DFT results

- CrNi$_5$ in P4/mmm, #123, (110) surface, t$_{film}$ = 8.6 Å: HSE12 (remark: doubtful) work function Φ 4.0 eV
- YGeS in I4/mmm, #139, (100) surface, t$_{film}$ = 7.5 Å: r²SCAN mean NN distance 2.646 Å, film thickness (nucleus to nucleus) 6.285 Å, smallest interatomic separation 2.478 Å
- Hf$_2$ZnC, (10$\bar{1}$0)-oriented slab, ~8 Å thick, indexed on the ordered crystal's axes, outermost Zn replaced by In: GGA-PBEsol work function Φ 4.0 eV
- CdZn2S3 in Imm2, (100) surface, 7.7 Å film: r²SCAN electron affinity χ 3.7 eV
- Hf$_3$Zr$_3$In in P6$_3$/m, #176, neutral Hf-on-In antisite defect, vs. pure elements, 28 atoms/cell: MS-PBEl (remark: doubtful: it includes the strain energy of another functional's geometry) defect formation enthalpy ΔH$_f$ 0.5 eV
- YScC$_3$N$_6$ in Cm, #8: GGA-PBEsol bulk modulus B 115 GPa
- Fe$_3$Ge in Pm$\bar{3}$m, #221, Si substituting for Ge, Si doping level: 25%: GGA-PBEsol cell parameter a 3.583 Å, average of the 12 shortest interatomic distances from the doping site 2.516 Å, atomic volume change ΔΩ/Ω$_0$ -1.211 %
- NbIrNiZn in I$\bar{4}$m2, #119, Pt substituting for Ni, 1/8 substitution: GGA-PBEsol (remark: doubtful: the average over energy may be far from the value at the Fermi level itself, and can even change the other way) average DOS within approximately ±0.4 eV of the Fermi level 0.573 states/eV per atom